Calculated properties

formula & space group & system & functional & remark & result \\
\hline
4H-SiC & - & B incorporated on the C sublattice paired with B incorporated on the Si sublattice, 4H polytype, charge -1, spin 1/2, on the hexagonal site of Si and the quasi-cubic site of C, about Cs symmetry, nucleus: B with 3 C at 1.69 to 1.70 Å, part of the defect, 2.05 Å from the atom with the most spin & DFT-HSE06 & in a test radical the isotropic part was over 25% off the all-electron value & smallest-magnitude principal value of the ¹¹B hyperfine tensor -6.20 MHz; intermediate-magnitude principal value of A(¹¹B) -6.23 MHz; ¹¹B principal hyperfine component A$_{zz}$ (largest in magnitude) 46.0 MHz; core spin-polarisation contribution to the ¹¹B Fermi contact term -20.6 MHz \\
gas-phase ion-pair formation e⁻ + ZrCl4(NMe3) → ZrCl3(NMe3)⁺ + Cl⁻ + e⁻ & - & - & PBE0-D3(BJ)//ωB97X-D3(BJ) & not checked against measurements & thermochemical threshold at 0 K 6.85 eV \\
(101) face of alpha-cristobalite SiO$_2$ carrying 4.9 hydroxyls per square nanometre as single silanols & - & intact adsorbed aniline, adsorbate coverage of 0.61 per nm² & r2SCAN on r2SCAN+rVV10 geometries & - & vacuum level (VL) shift due to the adsorbate, referenced to the adsorbate-free surface -0.42 eV \\
amorphous mixed oxide of indium, gallium and zinc in the atomic proportions 2:1:1 & - & O atom (bonded to 1 In, 1 Ga and 1 Zn; 2.52 Å from the defect) at interstitial H (charge -1; as a hydroxyl; nearest metals Ga at 2.3 Å, Zn at 2.5 Å, In at 2.7 Å, In at 2.8 Å and Zn at 2.8 Å) & DFT-r2SCAN & such values missed their lab check; a learned potential made the glass; it may ionize in a larger cell; metals trap two of the electrons, and in HSE06 such forms are almost never as stable as charge +1; includes a lasting rearrangement of the glass & electric quadrupole coupling constant C_Q of the O-17 nucleus 4.47 MHz; electric field gradient asymmetry parameter 0.76 \\
zircon-type HfSiO$_4$ & - & F incorporated on the O sublattice, charge-state-specific ground-state geometry & DD-r2SCAN & a doubtful state; not checked against measurements & minimum principal component of the elastic dipole tensor, charge state -1, Fermi level at the valence band maximum (positive for expansion) 3.1 eV; intermediate principal component of the defect elastic dipole in charge state -1, Fermi energy at the valence-band maximum, positive for a defect that expands the host 4.7 eV; maximum eigenvalue of the elastic dipole tensor P$_{ij}$ for q = -1 and E$_F$ = E$_{VBM}$ (positive = expansive) 17.5 eV \\
a free-standing (101) film of 8 cation layers cut from tetragonal (P42/nmc) HfO2 & - & indexed on a 3.6 × 3.6 × 5.2 Å cell, bare & r2SCAN+rVV10 & this method missed its lab check & cation layer 1–2 spacing change vs. bulk (layer 1 at surface, avg. of both sides) -1.9 %; cation layer 2–3 spacing change vs. bulk (layer 1 at surface, avg. of both sides) -0.2 %; cation layer 3–4 spacing change vs. bulk (layer 1 at surface, avg. of both sides) -0.2 %; cation layer 4–5 spacing change vs. bulk (layer 1 at surface, avg. of both sides) -0.1 % \\
gaseous La(CF3)2 & - & name: bis(trifluoromethyl)lanthanum & r2SCAN-D4//ωB97X-D3(BJ) & not checked against measurements; the neutral has a lower form & IP_vert 6.10 eV; adiabatic ionisation potential (AIP) for forming the rearranged cation 4.68 eV; vertical electron affinity (VEA) 0.87 eV; adiabatic EA with rearrangement of the anion 2.97 eV \\
nonpolar orthorhombic Pbcn polymorph of Hf$_{0.5}$Zr$_{0.5}$O$_2$ & - & epitaxially strained to the (001) plane of the polar phase at 0% biaxial strain, in its own lowest-energy orientation, single Hf$_{16}$Zr$_{16}$O$_{64}$ SQS & HSE06 on r2SCAN+rVV10 geometries & not checked against measurements & relative energy (polar Pca2_1 film = 0) 32.9 meV per formula unit \\
α-Al$_2$O$_3$ & R$\bar{3}$c & Sn incorporated on the Al sublattice, charge 0, spin 1/2, about C3 symmetry, nucleus: O with 4 Al at 1.86 to 2.01 Å, 3.2 Å from the atom with the most spin, mean of 3 alike & DFT-HSE06 & this charge is never the stable one & PAW-sphere p spin population of the atom 0.003 electrons \\
gas-phase dissociative electron attachment e⁻ + Ti(vinyl)4 → Ti(vinyl)3 + C2H3⁻ & - & - & ωB97M-V//ωB97X-D3(BJ) & not checked against measurements & thermochemical threshold at 0 K 1.81 eV \\
clean Si(001)-(2×1) surface & - & reaction SiHCl3(g) → SiCl3* + H* (dissociative adsorption) at the two atoms of one dimer (bare Si and bare Si), A = 2.36 nm² per surface cell & rev-vdW-DF2//r2SCAN+rVV10 & r2SCAN+rVV10 missed its lab check on barriers & activation barrier from the adsorbed state 0.35 eV; transition-state energy relative to the separated reactants -0.04 eV; energy barrier of the reverse step 2.25 eV; effective energy barrier (largest climb from any state to any later state on the path) 0.35 eV \\
amorphous InGaZnO$_4$ quenched at 270 K/ps & - & In atom (neighbours O at 2.06, 2.07, 2.09, 2.18 and 2.46 Å; nearest metal In at 3.15 Å; 2.09 Å from the defect) at an O vacancy (charge +1; the missing O was bonded to 2 In and 1 Ga; nearest metals In at 2.0 Å, In at 2.1 Å, Ga at 2.3 Å, Ga at 3.5 Å and In at 3.8 Å) & LAK on r2SCAN geometries & a learned potential made the glass; this form is never the stable one in HSE06 & s-orbital spin population in the atom's PAW sphere 0.006 electrons; atomic p spin population (PAW sphere) 0.004 electrons; d contribution to the atomic spin moment inside the PAW sphere 0.004 electrons \\
H$_2$O$_2$-mediated oxidation of the SiGe model compound Si(GeH$_3$)$_2$(SiH$_3$)–H at the Si–H bond in water & - & alternative to the lowest reaction path found, via single-step oxidation, 3 extra explicit waters, c(etchant) = 1 mol/L & r2SCAN-D4/SMD//B3LYP-D4 & this method missed its lab check & Gibbs free energy of activation ΔG‡ at 25 °C for the greatest climb from the reactants or any previously reached minimum 98.0 kJ mol⁻¹ \\
β-Si$_3$N$_4$ & - & P incorporated on the N sublattice, 6h N site, charge +1, 1 unpaired electron, no free-carrier scattering, 1e20 defects/cm³ & r2SCAN + T-matrix and Boltzmann transport & this method missed its lab check on dopants that give free carriers; the defect's scattering is probably a little low; leaves out scattering by the defect's spin or reorientation; this method makes the pure crystal's conductivity far too high & in-plane (⊥ c) lattice thermal conductivity at room temperature 60.0 W/mK; c-axis lattice thermal conductivity κ$_L$ at room temperature 113 W/mK \\
gaseous RuHCl2 & - & name: dichlorohydridoruthenium & B2GP-PLYP-D3(BJ)//ωB97X-D3(BJ) & not checked against measurements & IP_vert 9.91 eV; adiabatic IP 9.54 eV; vertical electron affinity (VEA) 2.37 eV; adiabatic electron affinity 2.53 eV; first VDE of the corresponding monoanion 2.71 eV \\
the gas-phase dissociation FeI2(CO) → FeI2 + CO & - & - & PBE0-D3(BJ)//ωB97X-D3(BJ) & not checked against measurements & BDE at 0 K 0.65 eV \\
the reaction RuO(Cp)* → Ru(Cp)* + O* on Ru(10-15) & - & - & harmonic transition-state theory on r2SCAN+rVV10//rev-vdW-DF2 & the same calculation in rev-vdW-DF2 missed its lab check on barriers & base-10 logarithm of the forward reaction rate constant in s⁻¹ at 200 °C 11.4; base-10 logarithm of the forward reaction rate constant in s⁻¹ at 300 °C 11.6; base-10 logarithm of the forward reaction rate constant in s⁻¹ at 400 °C 11.8; lg(k$_{rev}$/s⁻¹) at 300 °C, site-normalised, unit coverages 4.6 \\
the aqueous equilibrium [Ni(H2O)6]²⁺ + C7H6N2 ⇌ [Ni(C7H6N2)(H2O)5]²⁺ + H2O & - & ligand, in any protonation state: benzimidazole & ωB97M-V/C-PCM//B3LYP-D4 with no outer waters & the same calculation in ωB97M-V/SMD missed its lab check & log10 of the association constant at 25 °C 4.5 \\
gas-phase ion-pair formation e⁻ + Co(MeCp)(CO)2 → Co(MeCp)(CO)⁻ + CO⁺ + e⁻ & - & - & r2SCAN-D4//ωB97X-D3(BJ) & not checked against measurements; the double hybrid and the other functionals disagree & thermochemical threshold at 0 K 14.82 eV \\
one Sn atom on free-standing pristine monolayer GaSe & - & - & r2SCAN+rVV10 & this method missed its lab check & E$_{ads}$ at the most favorable site, referenced to the isolated atom, positive for binding 0.84 eV; energy at the most stable site relative to bulk Sn 2.55 eV \\
Ge(100)-2×1 surface saturated with H–Ge–Ge–OH dimers, all oriented the same way within a row & - & adsorbed product of the step O-H* + MoO2Cl2 → O-MoO2Cl* + HCl, adsorbate coverage of 0.78 per nm² & r2SCAN on r2SCAN+rVV10 geometries & the product may have lower forms & vacuum level (VL) shift due to the adsorbate, referenced to the adsorbate-free surface 0.44 eV \\
rhombohedral MoS$_2$ & - & Ni interstitial & DD-RSH-CAM & - & nearest-neighbour Ni–S distance, charge state +2 2.40 angstrom; nearest-neighbour Ni–S distance, charge state +1 2.15 angstrom; nearest-neighbour Ni–S distance, charge state 0 2.16 angstrom \\
the gas-phase protolysis MoCl5 + N2H4 → Mo(NH2NH)Cl4 + HCl & - & - & ωB97X-D3(BJ) & - & new Mo–N bond length in the first product 1.97 angstrom; MBO(Mo–N) for the new bond in the first product 1.65; charge on Mo in the first product from Hirshfeld population analysis 0.67 e; r(H–Cl) for the bond formed in the second product 1.28 angstrom; MBO of the newly formed H–Cl bond in product 2 0.99 \\
layer of adsorbed C$_6$H$_6$ on silicon-terminated Mo$_5$Si$_3$ (110) & - & in-plane cell area 1.01 nm² & RPBE//rev-vdW-DF2 & not checked against measurements & mean adsorption energy per adsorbate at 1.0 per nm² (negative values mean binding) 0.25 eV; mean adsorption energy per adsorbate at 2.0 per nm² (negative values mean binding) 0.55 eV; mean adsorption energy per adsorbate at 3.0 per nm² (negative values mean binding) 0.48 eV; mean adsorption energy per adsorbate at 4.0 per nm² (negative values mean binding) 0.41 eV \\